RbCuC₂ in #131
functional: LDA
formation energy: 0.41 eV atom⁻¹

ZrSnSe₄ in #82
functional: PBEsol
formation energy: -0.58 eV atom⁻¹

ordered RhAl₀.₅Ga₀.₅ in #225, 1:1 superlattice
functional: RPA@r2SCAN
formation energy: -0.91 eV atom⁻¹

Ba8PbGeP2 in P4/mmm, 2 + 2 superlattice
functional: r2SCAN+SOC
remark: doubtful: it includes the strain energy of another functional's geometry
formation energy: -0.84 eV atom⁻¹